Calculated properties

compound  symmetry  functional  result
Pt2Sr13  P-1  r²SCAN  volume per atom 49.6 A^3/atom
Pd2Ag3  P4/mmm  r²SCAN  ⟨V_Bader⟩(Pd) 16.7 Å³; ⟨V_Bader⟩(Ag) 16.2 Å³
NaGe2VO6  C2/c  r²SCAN+U  site-averaged V spin moment (incl. induced contributions) 2 Bohr magnetons
beta-Al2Te3  P21/c  r²SCAN+rVV10 shifted to the HSE06 gap  computed absorption onset relative to the band gap 0.33 eV; direct optical absorption onset E_onset at 10 μm⁻¹ 3.04 eV; linear absorption coefficient (direct transitions, 589 nm) 0.00 per μm; maximum theoretical PV efficiency for a 0.5-micrometer-thick absorber (direct absorption only) 7.3 %
Ir6Y2B  Fm-3m  r²SCAN  electronic density of states N(EF) with SO coupling 0.44 per eV per atom; cohesive energy including spin-orbit coupling 6.53 eV per atom
HfSnS3  P21/m  r²SCAN+rVV10 shifted to the HSE06 gap  long-wavelength index of refraction 3.04; ε∞ 9.22; refractive index n (λ = 589 nm) 3.60; long-wavelength birefringence 0.615; double refraction for 589 nm light 1.259; direct optical absorption onset E_onset at 1 μm⁻¹ 1.53 eV
Mg4RhAu3  P4/mmm  r²SCAN  ⟨V_Bader⟩(Mg) 5.5 Å³; ⟨V_Bader⟩(Rh) 26.1 Å³; ⟨V_Bader⟩(Au) 28.6 Å³
Ni5B16  Pmma  r²SCAN  optical reflectivity R at 450 nm 42 %; optical reflectivity R at 550 nm 45 %; optical reflectivity R at 633 nm 48 %; optical reflectivity R at 650 nm 49 %